Calculated properties

| Formula | Symmetry | Functional | Remark | Formation energy per atom [eV/atom] |
|---|---|---|---|---|
| Fe$_{3}$Rh | Pm-3m | r2SCAN | not the ground state | -0.01 |
| Cd$_{3}$Zn$_{3}$S$_{2}$Se$_{4}$ | P3m1 | r2SCAN | - | -0.80 |
| W3TiC4 | P-6m2 | HSE06 | doubtful: it includes the strain energy of another functional's geometry | -0.21 |
| Rb$_{2}$MgCdF$_{6}$ | Fm-3m | r2SCAN | - | -3.14 |
| Nb$_{2}$CP$_{2}$ | C2/m | rVV10 | - | -0.45 |
| WTaGeSi3 | Amm2 | HSE06 | - | -0.30 |
| LiSi$_{2}$As$_{3}$ | Imm2 | r2SCAN+SOC | - | -0.27 |
| TaIrPtNi | I-4m2 | MACE-MPA-0 (machine-learned potential) | - | -0.58 |